Simulation summary

According to MACE-MPA-0 (machine-learned potential), MgZr2Ti (space group P4/mmm) has a K0 of 76 GPa.
At the r2SCAN level, the (100) surface of CaCoIrSi₂ (space group I4̄m2, #119) (d_slab = 7.9 Å) shows an E_surf of 1.9 J/m2.
At the HISS level, a germanium dopant on an indium site (site 4 of 4) in CdIn₄P₄S (space group R3m, #160) (1/16 substitution) (remark: doubtful) shows a calculated max. energy gap near EF of 1.140 eV, a net μ_spin per cell of 0.250 Bohr magnetons and a maximum spin magnetic moment on a single atom of 0.037 Bohr magnetons.
According to r2SCAN, a ruthenium dopant on a copper site (site 2 of 2) in famatinite-type AsCu₃Se₄ (1/12 substitution) has an electronic density of states near the Fermi level (within about 0.4 eV) of 0.387 states/eV per atom.
At the HISS level, In₅Pt (space group P2₁/m, #11) shows an electronic density of states near the Fermi level (within about 0.4 eV) of 0.331 states/eV per atom.
According to r2SCAN, a silver dopant on a copper site in copper monoxide (space group P4₂/mmc, #131) (1/16 substitution) has a lattice parameter c of 5.123 Å, an average bond length at the dopant site (4 nearest neighbors) of 2.237 Å and a relative change in volume per atom of 2.123 %.
According to HSE06, Ce substituting for Ti in rutile TiO2 (space group P42/mnm) (1 in 8) (remark: doubtful: the cell isn't fully relaxed) has a substitution energy of -0.2 eV.
According to PET-OMAD-S (machine-learned potential), a neutral Pt vacancy (site 2 of 4) in Ti2PtNiGe2 (space group Pm) (48-atom cell, from the pure elements) has a defect formation enthalpy ΔHf of 2.6 eV.
At the r2SCAN level, the (010) surface of AsBi₃Se₃ (space group P2₁/m, #11) (d_slab = 10.5 Å) shows an E_surf of 0.4 J/m2.
At the r2SCAN+SOC level, the (001) surface of indium(I) tetraiodoindate(III) (space group Pnna, #52) (d_slab = 16.6 Å) (remark: doubtful: it includes the strain energy of another functional's geometry) shows an E_surf of 0.0 J/m2.
At the PBEsol level, magnesium selenide (space group Cm, #8) shows a CBM effective mass of 0.19 m_e.
According to PBEsol, the (101) surface of FePt₂ (space group I4/mmm, #139) (d_slab = 13.2 Å) has a calculated energy band gap of 0.0 eV.
According to PBEsol, a neutral La vacancy (7-fold site) in La5Pb3Sb (space group P63/mcm) (36-atom cell, from the pure elements) has a defect formation enthalpy ΔHf of 2.6 eV.
According to r2SCAN+SOC, a free-standing 2D crystal of MoS₁₀Ta₂W₂ (space group Cm, #8) (layer count 1) has an IP of 5.9 eV.
According to PBEsol, Cu substituting for Ag in MgIrAgIn (space group F-43m) (1 in 8) has an electronic density of states near the Fermi level (within about 0.4 eV) of 0.385 states/eV per atom.
At the HSE06 level, BaGePd₂ (space group P6₃/mmc, #194) shows a calculated energy band gap of 0.0 eV.